Calculated properties

SevenNet-l3i5 (machine-learned potential) gives LaCo4Ga [Cmmm] (remark: doubtful: it relaxed to a cell whose proportions differ from the given one's by over 8%) a highest zone-center phonon frequency of the computed cell of 249.6 cm⁻¹.